Zn₂GeTe₄ (I4̄, #82) by HSEsol -> magnetic moment per atom 0.0 μ_B/atom
Ti₂TcOs (Fm3̄m, #225) by DFT (r2SCAN) -> G 105 GPa, modulus of elasticity in tension 274 GPa
CaOs₂O₆ (P3̄1m, #162), transition: Néel by r²SCAN linear response, Monte Carlo -> AFM transition temperature T_N from linear-response Jij 332 K
ordered Hg₀.₈Cd₀.₂O (P1, #1) by HSE06+D3 -> E_form -0.4 eV/atom